Calculated properties

Crystal	Space group	Case	Functional	Result
orthorhombic zirconium titanium vanadium carbide ZrTi2VC4	Pmmm	(001) plane strained biaxially by -1.2%	GFN1-xTB (tight binding)	volume per atom 9.8 Å³ per atom
orthorhombic silver lithium sulfide AgLiS	Cmcm	-	rSCAN	direction-averaged hole mass mh (harmonic mean) 0.929 m₀